Simulation summary

- monoclinic intermetallic Cu2NiSn (Pm, monoclinic), under uniaxial strain of -1% in the [100] direction: GGA-PBE mean density of states in a window of roughly ±0.2 eV centred on EF 0.488 states/eV per atom
- hexagonal Al2NP (P-6m2, hexagonal): rVV10 ΔHf -0.06 eV atom⁻¹
- trigonal intermetallic Ti2AgCu3 (P3m1, trigonal): SevenNet-0 (machine-learned potential) ΔHf 0.08 eV atom⁻¹
- wurtzite ZnTe (P63mc): Stillinger-Weber (force field) isotropic shear modulus μ (Hill approximation) 20.11 GPa, Young's modulus (Voigt–Reuss–Hill average) 53.36 GPa, stiffness matrix element C11 79.41 GPa, stiffness matrix element C12 38.49 GPa, stiffness matrix element C13 35.94 GPa, stiffness matrix element C33 81.82 GPa; vs observed: ZnTe (F-43m): shear modulus 23 GPa (polycrystal, 298 K); ZnTe (zincblende, F-43m): Young's modulus 64 GPa (isotropic polycrystal average)